Computed values

Within optB88-vdW on rev-vdW-DF2 geometries, an ordered monolayer of the carboxylic acid C13H23F3O2 (R-COOH → RCOO* + ½ H2, R = 12,12,12-trifluorododecyl) on bare Rh(111) substrate (molecular coverage 4.6 nm⁻², 2 per periodic cell) (remark: not checked against measurements) is found to have a grafting energy per molecule from the vapour onto the ungrafted surface (favourable when negative) of -2.31 eV.
InGaZnO4 (R3m) with Sc on 11.1% of the In sites (1.4×10²¹ cm⁻³) (crystal with Ga and Zn in separate layers, periodic array of neutral dopants, at the undoped r2SCAN lattice, no spin-orbit coupling) was studied in HSE06 on r2SCAN geometries (remark: not checked against measurements), where its mean position above E<sub>v</sub> of the Sc d level in the conduction band equals 6.59 eV, its lowest energy of the scandium d level in the conduction band, referenced to the top of the valence band equals 6.34 eV, its top of the Sc-derived d level resonant in the conduction band, referenced to E<sub>v</sub> equals 6.95 eV, its occupied fraction of the conduction-band scandium d level equals 0.0 % and its weight on the Sc site of the Sc d level in the CB equals 55 %.
The point defect K<sub>i</sub> in cristobalite-like germanium diselenide in I-42d was studied in r2SCAN+rVV10 with HSE06 band edges (remark: a lower state may be missing; the carriers may be the host's own; a further charge may be stable), where its single stable charge state of the dopant equals 1 e.
The band of the O-H stretch of OH bonded to Ga and In (one mode per cell) at the reacting site before the step O-H* + O-HfCl3* → (O)2HfCl2* + HCl (earlier: HfCl4 binds at O-H and loses Cl as HCl) on amorphous InGaZnO<sub>4</sub> with 6.9 OH/nm² (1.2 nm² surface cell) was studied in PBEsol (remark: such values missed their lab check in r2SCAN+rVV10; one small patch, and a learned potential made the glass), where its harmonic normal-mode frequency equals 3679 cm⁻¹.
Within r²SCAN, substitutional indium on an zirconium site in a-Ru<sub>50</sub>Zr<sub>50</sub> (arithmetic mean over sites) (remark: a learned potential made the glass) is found to have an In Bader charge of 0.12 e, a Bader atomic volume of In of 19.0 Å³, a μ(In) of 0 μ_B and a minimum interatomic distance to In of 2.75 Å.
Within r²SCAN, F_O in amorphous In-Ga oxide (In:Ga = 3:1) (on O site, pre-defect bond distances 1.91 Å to Ga and 2.20/2.21/2.33 Å to In) (remark: a learned potential made the glass; not checked against measurements; one site in one model; includes a lasting rearrangement of the glass) is found to have a Fermi level, counted upwards from the conduction band minimum, at which the ion takes two electrons and parts into a neutral O vacancy and a distant ion (charge +1) of 1.10 eV.
Within ωB97M-V//r2SCAN+rVV10, N<sub>2</sub>H<sub>4</sub>/hydroxylated wz-ZnO(0001) with a bridging OH coverage of 5.6 nm⁻² (non-dissociative adsorption, θ = 0.92 nm⁻²) (remark: not checked against measurements; the slab has an unscreened polarization field; a bond of the surface opens) is found to have an adsorption energy, negative when adsorption is favourable of -1.56 eV.
polar orthorhombic (Pca21) HfO<sub>2</sub> with Y on 6.25% of the cation sites and compensating vacancies on 1.56% of the O sites ((001) layer under equibiaxial strain of +2%, one Hf<sub>30</sub>Y<sub>2</sub>O<sub>63</sub> special quasi-random cell, domain-wall-free switching with interchange of spacer and polar sublayers) was studied in PBEsol (remark: not checked against measurements), where its reaction energy of polarization switching, E<sub>final</sub> − E<sub>initial</sub>, without dopant rearrangement equals 9.6 meV per formula unit and its spontaneous polarization P<sub>s</sub> (half the switched charge along c) equals 42.0 μC/cm2.
an O vacancy near the interface of SiO2 on Si3N4 (model 2) (2.2 Å into the amorphous SiO2 from interface 1, at a site bonded to 2 Si) was studied in r²SCAN (remark: one site in one model; shallow levels aren't counted), where its stable charge state at the VBM of amorphous Si<sub>3</sub>N<sub>4</sub> equals 0.00 e and its most stable charge state when E<sub>F</sub> lies at the CBM of a-Si<sub>3</sub>N<sub>4</sub> equals -1 e.
Within ωB97X-D3(BJ), the reactant complex of the gas-phase protolysis Ta((CH3)3CN)(N(CH3)2)3 + H2O2 → Ta((CH3)3CN)(N(CH3)2)2(OOH) + HN(CH3)2 (singlet) is found to have a separation of the hydrogen and nitrogen atoms between which the reaction forms a bond of 1.60 Å and a Mayer bond order of the H–N bond formed in the reaction of 0.17.
Within RPBE on r2SCAN geometries, substitutional phosphorus on an molybdenum site in a-Mo<sub>2</sub>C (arithmetic mean over sites) (remark: not checked against measurements; a learned potential made the glass; some hops differ from the host atom's; sites were chosen for an easy hop of the host's atom) is found to have an energy gained on bringing a Mo vacancy from far away to a neighbouring site of -0.04 eV.
The point defect C<sub>O</sub> in α-aluminium oxide (spin state with total moment 2 μB for defect charge 0 and 1 μB for defect charge -1) was studied in r²SCAN (remark: such energies were too low in their lab check), where its vertical photoluminescence energy for electron capture at charge 0 equals 2.73 eV, its E<sub>abs</sub> for electron photoemission to the conduction band from q = -1 (vertical) equals 5.50 eV, its vertical optical emission energy, defect to valence band, charge -1 before capture equals 1.66 eV and its vertical excitation energy from the VBM to the defect level, initial charge state 0 equals 4.42 eV.